Computed values

DFT-r2SCAN predicts that CaAg4F6 [P1] has a band gap Eg neglecting spin-orbit coupling (r2SCAN) of 1.11 eV.

DFT-r2SCAN predicts that NaCdInBr6 [P312] has a band gap Eg neglecting spin-orbit coupling (r2SCAN) of 2.94 eV.

DFT-r2SCAN predicts that FeAsTe [P21] has a band gap Eg neglecting spin-orbit coupling (r2SCAN) of 0.70 eV.

DFT-r2SCAN gives YTiSbO6 [P-31c] a band gap Eg neglecting spin-orbit coupling (r2SCAN) of 3.50 eV.

DFT-r2SCAN gives orthorhombic WF6 a band gap Eg neglecting spin-orbit coupling (r2SCAN) of 5.57 eV.

DFT-r2SCAN gives K4Ac3BiO8 [R-3m] a band gap Eg neglecting spin-orbit coupling (r2SCAN) of 3.79 eV.

DFT-r2SCAN predicts that C4H8Cl3GaO [P21/m] has a band gap Eg neglecting spin-orbit coupling (r2SCAN) of 5.61 eV.

DFT-r2SCAN predicts that NaSr2Cd2Sb3 [Pnma] has a band gap Eg neglecting spin-orbit coupling (r2SCAN) of 0.54 eV.